First-principles data

gaseous Rh(NMe2)2, name: bis(dimethylamido)rhodium
functional: binary-encounter-Bethe (BEB) theory on G0W0 levels//ωB97X-D3(BJ)
remark: not checked against measurements
peak total electron-impact ionization cross section: 25.8 Å²
electron energy at the peak of the ionization cross section: 72 eV

gaseous MoOCl(NMe2), name: chloro(dimethylamido)oxomolybdenum
functional: binary-encounter-Bethe (BEB) theory on G0W0 levels//ωB97X-D3(BJ)
remark: not checked against measurements; a ground state's spin is unsure
peak total electron-impact ionization cross section: 18.5 Å²
electron energy at the peak of the ionization cross section: 76 eV

gaseous Si(SiMe3)F2, name: difluoro(trimethylsilyl)silicon
functional: binary-encounter-Bethe (BEB) theory on G0W0 levels//ωB97X-D3(BJ)
remark: this method missed its lab check
peak total electron-impact ionization cross section: 17.7 Å²

gaseous Ru(CO)3(NMe3), name: tricarbonyl(trimethylamine)ruthenium
functional: binary-encounter-Bethe (BEB) theory on G0W0 levels//ωB97X-D3(BJ)
remark: not checked against measurements
peak total electron-impact ionization cross section: 27.6 Å²
electron energy at the peak of the ionization cross section: 80 eV

gaseous S2Cl2, name: disulfur dichloride
functional: binary-encounter-Bethe (BEB) theory on G0W0 levels//ωB97X-D3(BJ)
remark: this method missed its lab check
peak total electron-impact ionization cross section: 14.1 Å²

gaseous Ru(PhEt)(dmbd), name: (2,3-dimethylbutadiene)(ethylbenzene)ruthenium
functional: binary-encounter-Bethe (BEB) theory on G0W0 levels//ωB97X-D3(BJ)
remark: not checked against measurements
peak total electron-impact ionization cross section: 45.9 Å²
electron energy at the peak of the ionization cross section: 70 eV

gaseous Pt(CO)2(PH3), name: dicarbonyl(phosphine)platinum
functional: binary-encounter-Bethe (BEB) theory on G0W0 levels//ωB97X-D3(BJ)
remark: not checked against measurements
peak total electron-impact ionization cross section: 18.3 Å²
electron energy at the peak of the ionization cross section: 76 eV

gaseous PtOF2, name: difluorooxoplatinum
functional: binary-encounter-Bethe (BEB) theory on G0W0 levels//ωB97X-D3(BJ)
remark: not checked against measurements
peak total electron-impact ionization cross section: 9.29 Å²
electron energy at the peak of the ionization cross section: 101 eV

gaseous TeCl2, name: tellurium dichloride
functional: binary-encounter-Bethe (BEB) theory on Hartree-Fock orbitals with an ωB97M-V threshold
remark: this method missed its lab check
peak total electron-impact ionization cross section: 11.0 Å²

gaseous Se(SMe)2, name: bis(methanethiolato)selenium
functional: binary-encounter-Bethe (BEB) theory on G0W0 levels//ωB97X-D3(BJ)
remark: this method missed its lab check
peak total electron-impact ionization cross section: 19.1 Å²

gaseous c-C5H10, name: cyclopentane
functional: binary-encounter-Bethe (BEB) theory on G0W0 levels//ωB97X-D3(BJ)
remark: this method missed its lab check
peak total electron-impact ionization cross section: 14.2 Å²

gaseous PtOBr2, name: dibromooxoplatinum
functional: binary-encounter-Bethe (BEB) theory on G0W0 levels//ωB97X-D3(BJ)
remark: not checked against measurements; a ground state's spin is unsure
peak total electron-impact ionization cross section: 15.4 Å²
electron energy at the peak of the ionization cross section: 71 eV